Task: estimate the RPBE//rev-vdW-DF2 result for Hf(NH3)CpCl2 adsorbed on Hf/N-terminated HfN(100) (remark: the same calculation in rev-vdW-DF2 missed its lab check; the program warned about an electronic state; some starts fell apart, so it may be short-lived).
Answer: energy of formation from Hf(s), CH4(g), HCl(g), NH3(g) and H2(g) 2.01 eV

Q: What does PBE0-D3(BJ) on r2SCAN+rVV10 geometries give for the reaction Si-O + NH3 → Si-NH2 + H-O of one molecule with one Si-O bond in amorphous SiO2 structure of typical density obtained via bond-switching moves (at one 1.64 Å bond picked for a low product, with the attacked Si bonded to 4 O, and the leaving O to 2 Si at an angle of 143° to the bond) (remark: not checked against measurements; the glass is a bond-switching model)?
A: The energy of the pre-reaction complex relative to the gas-phase molecule and the bare glass is -0.41 eV.

Task: estimate the r2SCAN+rVV10 with PBEsol's Born charges and ε∞ result for the anatase polymorph of TiO2 with 1 Sr and 2 Ta incorporated substitutionally at Ti sites for every 16 formula units (lowest arrangement found, stress-free, space group C2, the ideal anatase cell's axes a ≤ b, single domain at 0 K and fixed strain) (remark: this method missed its lab check).
Answer: lowest principal static dielectric constant 25.5, principal static dielectric constant ε2 (ε1 ≤ ε2 ≤ ε3) 46.8 and highest principal value of the static permittivity tensor 50.1

Task: estimate the DFT-r2SCAN result for Ti on Hf's site in monoclinic HfO2 [P21/c] (charge 0, atom: O with 3 Hf at 2.12 to 2.20 Å and 1 Ti at 2.31 Å, 2.3 Å from the defect).
Answer: net Bader charge on O in the ground state -1.33 e and shift in the QTAIM atomic charge of O from its value in the defect-free crystal 0.02 e

Q: What does r2SCAN-D4//ωB97X-D3(BJ) give for the gas-phase dissociative ionization e⁻ + InMe(SiMe3) → In(SiMe3)⁺ + CH3 + 2 e⁻ (remark: not checked against measurements)?
A: The thermochemical threshold at 0 K is 7.59 eV.

Task: estimate the DFT-PBEsol result for the band of the rock of CH3 bonded to C (mixed with the C-C stretch of CH2 bonded to C and Si; C-C stretch of CH3 bonded to C; the lower in wavenumber of 2 such; one mode per cell) at the reacting site after the step N-H* + Si(nPr)Cl3 → N-Si(nPr)Cl2* + HCl on β-phase Si3N4 (0001) surface with areal densities of 6.0 NH2/nm² and 6.0 NH/nm² (1.5 nm² cell) (remark: such values missed their lab check in r2SCAN+rVV10; the product may have lower forms).
Answer: harm. freq. 889 cm-1

Task: estimate the B3LYP-D4/C-PCM result for the intermediate that forms as the OH⁻ ion splits the Si–O bond of an aqueous Si(OSiH3)2Cl-OSiH3 cluster used to model SiO2 (3 further explicit waters, etchant at 1 mol/L, associative path; at this point: adduct).
Answer: interatomic distance r(Si-O) for the bond to the departing group 1.743 angstrom

Task: estimate the HSE06 on r2SCAN geometries result for an H atom (neighbours Zn at 1.71 Å (which has 3 O), Ga at 1.84 Å (3 O); nearest O at 2.47 and 2.51 Å) at an O vacancy holding one H (charge 0; as H on metal; the missing O was bonded to 2 Ga and 2 Zn; nearest metals Ga at 1.9 Å, Zn at 2.1 Å, Ga at 2.1 Å, Zn at 3.2 Å and Ga at 3.2 Å) in non-crystalline Ga-Zn oxide of metal composition Ga:Zn = 2:1 (remark: not checked against measurements; a learned potential made the glass; this form is never the stable one in HSE06).
Answer: isotropic part of the ¹H hyperfine tensor 82 MHz, ¹H hyperfine interaction along the principal axis of weakest coupling 78.0 MHz, A_mid(¹H) (hyperfine principal value of intermediate magnitude) 79.0 MHz and principal value of A(¹H) with the largest magnitude 91.0 MHz